Calculated properties

MgTiIn2 in #123 / r2SCAN+rVV10 / calculated Eg: 0.00 eV
Cr4Ga2CN in #164 / r2SCAN meta-GGA / calculated Eg: 0.00 eV